Calculated properties

Formula; System; Method; Length of the shortest adsorbate-to-surface N-Ir bond [Å]
NMe3 adsorbed on Ir(111), with a quarter layer of O in fcc hollows (2×2); molecular adsorption, coverage 0.98 nm⁻²; rev-vdW-DF2; 2.33